Si, nearest-neighbor V_Si–Al_Si pair, charge -2, spin 1/2, about C2h symmetry, nucleus: Si with 4 Si at 2.35 to 2.36 Å, 3.97 Å from the atom with the most spin, mean of 4 alike | DFT-HSE06 (remark: the isotropic part lacks core polarization) | principal ²⁹Si hyperfine value (smallest in size): -5.46 MHz | principal ²⁹Si hyperfine value (middle in size): -5.65 MHz | principal ²⁹Si hyperfine value (largest in size): -11.7 MHz